First-principles data

a-Si3N4 with an areal density of 4.3 per nm² for NH2 and 4.3 per nm² for NH, reaction N-H* + SiH3Me → N-SiH2Me* + H2 (SiH3Me = methylsilane), 1.16 nm² surface unit cell by ωB97M-V//r2SCAN+rVV10 (remark: not checked against measurements; its edge-sharing tetrahedra may be unusually reactive; one patch of a glass that a learned potential made; the slab has a lower form) → reaction energy from the separated reactants to the adsorbed products -0.87 eV, overall reaction energy, separated reactants to separated products -0.77 eV, gaseous product desorption energy 0.10 eV
gas-phase dissociative ionization e⁻ + Ir(iPr-amd)(CO) → Ir(iPr-amd) + CO⁺ + 2 e⁻, iPr-amd: N,N'-diisopropylacetamidinato by B2GP-PLYP-D3(BJ)//ωB97X-D3(BJ) (remark: not checked against measurements) → thermodynamic threshold (T = 0 K) 17.41 eV
non-crystalline In–Ga–Zn oxide with [In]:[Ga]:[Zn] = 1:1:4, O atom (of a hydroxyl; neighbours Zn at 1.94 Å (which has 4 O), In at 2.06 Å (3 O); H at 1.015 Å; 1.01 Å from the defect) at interstitial H (charge -1; as a hydroxyl; nearest metals Zn at 2.2 Å, Zn at 2.3 Å, In at 2.5 Å, Zn at 2.7 Å and Zn at 2.9 Å) by HSE06 ΔSCF on r2SCAN geometries (remark: a learned potential made the glass; metals trap two of the electrons, and in HSE06 such forms are almost never as stable as charge +1; includes a lasting rearrangement of the glass; without the cell's charged background, about 0.2 eV higher per unit of positive charge) → O 1s core-level binding energy shift relative to the O average in the defect-free film 0.52 eV
unimolecular decomposition of InH3(AsH3)(g) to InH2(AsH3)(g) and H(g) by ωB97M-V//ωB97X-D3(BJ) (remark: not checked against measurements) → bond dissociation energy at 0 K 3.12 eV